Computed values

Se_{O} in Ba2HfNbO6 (I4/mmm, tetragonal) (1 out of 18) was studied in r2SCAN meta-GGA, where its lattice parameter along the a axis equals 6.009 Å, its cell length c equals 8.267 Å, its average bond length at the dopant site (2 nearest neighbors) equals 2.404 Å and its relative variation of the volume per atom equals 5.186 %.
Within DFT-LDA, neutral v_{Pb} (next to 3 S and 3 Se) in Pb3SSe2 (P21/m, monoclinic) (calculated in a cell of 24 atoms) is found to have a computed largest eigenvalue gap in the neighborhood of the Fermi level of 0.390 eV and a computed HOMO-LUMO gap of 0.000 eV.
Within PBEsol+SOC, Ta_{Pb} in galena (lead sulfide) (Fm-3m, cubic) (1 out of 16) (remark: doubtful) is found to have a total magnetization of the cell of 0.236 μ_B, a maximum atom-resolved spin moment of 0.104 μ_B and a largest orbital moment magnitude on any atom of 0.060 μ_B.
Nb_{Hf} in HfSe8SnZr2 (P-3m1, trigonal) (1 out of 4) was studied in DSH, where its computed HOMO-LUMO gap equals 0.000 eV and its maximum atom-resolved spin moment equals 0.701 μ_B.
BiCs2F6(10-10) (P-3m1, trigonal) (film thickness 22.4 Å) was studied in vdW-DF3-opt1 (remark: doubtful: the average over energy may be far from the value at the Fermi level itself, and can even change the other way), where its electronic density of states near the Fermi level (within about 0.2 eV) equals 0.562 states/eV per atom.
Neutral Rh_{Ga} in GaRh4Sc2Zn (P4/mmm, tetragonal) (calculated in a cell of 32 atoms) was studied in BEEF-vdW, where its electronic density of states near the Fermi level (within about 0.4 eV) equals 0.536 states/eV per atom.
W_{Ti} in AuH3Ti3 (Pm-3n, cubic) (1 out of 12) was studied in PET-OMAD-S (machine-learned potential), where its substitution energy equals 1.5 eV.
Within WC, I6MnSbTl (P312, trigonal) is found to have a computed largest eigenvalue gap in the neighborhood of the Fermi level of 1.555 eV and a computed HOMO-LUMO gap of 1.555 eV.
Within r2SCAN meta-GGA, the (110) surface of MnFe2PdNi2 (P4mm) (5.5 Å film) (remark: doubtful: it includes the strain energy of another functional's geometry) is found to have a surface energy γ of 1.9 J m-2.
Within r2SCAN meta-GGA, H_{N} (next to 2 W and 3 Zr) in N2WZr (P-6m2, hexagonal) (1 out of 16) is found to have an electronic density of states near the Fermi level (within about 0.4 eV) of 0.337 states/eV per atom.
Within BEEF-vdW, NbCr2Mn3Ru6 (C2/m) is found to have a magnetization M of 1.2 μB per atom.
Cu2Hf3PtZn3 (P-62m, hexagonal) was studied in HSE06 hybrid DFT, where its electronic density of states near the Fermi level (within about 0.4 eV) equals 0.571 states/eV per atom.
Neutral Au_{In} (site 2 of 3) in AuIn3Pd4 (P4/mmm, tetragonal) (calculated in a cell of 32 atoms) was studied in r2SCAN meta-GGA, where its maximum atomic displacement in the host lattice equals 0.089 Å.
AsGa4NP2 (Cm, monoclinic) was studied in HSE12, where its computed energy gap equals 0.7 eV.
Neutral v_{Hg} in HgSe4SiTl2 (I-42m, tetragonal) (32-atom cell, chemical potentials of the pure elements) was studied in DFT-LDA (remark: doubtful: it includes the strain energy of another functional's geometry), where its formation energy equals 2.0 eV.
Within LAK, NbO8VY2 (I-4m2, tetragonal) (remark: doubtful: it includes the strain energy of another functional's geometry) is found to have a ΔE_mix vs. I41/amd YVO4 and I41/amd YNbO4 of 1.847 meV per atom.
Within SevenNet-0 (machine-learned potential), Hg_{Ag} (site 1 of 3) in Ag4InS8Y3 (C2/m, monoclinic) (1 out of 8) is found to have a substitution energy of 0.1 eV.
Ti8AlS9 (R3m) (far pair) was studied in r2SCAN+D3(BJ) (remark: doubtful: the cell, or its vacuum, may be too small for this result), where its E_int of the pair (< 0 for attraction) equals -0.018 eV.
Within GGA-PBEsol, Cl6Cr2In(11-20) (P-31m, trigonal) (film thickness 6.2 Å) is found to have a magnetization M of 0.8 μB per atom.
Al substituting for As in Ta4C2SbAs (P-6m2) (1 in 4) was studied in r2SCAN meta-GGA, where its electronic density of states near the Fermi level (within about 0.4 eV) equals 0.378 states/eV per atom.
Within HSE06 hybrid DFT, neutral O_{i} in Hf2Mg3N6Ta (C2/m, monoclinic) (calculated in a cell of 36 atoms) is found to have an electronic density of states near the Fermi level (within about 0.4 eV) of 0.069 states/eV per atom.
Neutral v_{In} (4-fold site) in In7Ni3 (Im-3m, cubic) (calculated in a cell of 40 atoms) was studied in GGA-PBEsol, where its electronic density of states near the Fermi level (within about 0.4 eV) equals 0.379 states/eV per atom.
Within r2SCAN meta-GGA, the (10-10) surface of PdNiGe (P-62m) (16.1 Å film) is found to have an electronic density of states near the Fermi level (within about 0.2 eV) of 0.341 states/eV per atom.
In2O6SnSr (R-3, rhombohedral) was studied in r2SCAN+rVV10 (remark: doubtful), where its directionally averaged hole effective mass (harmonic mean) equals 2.399 m_e.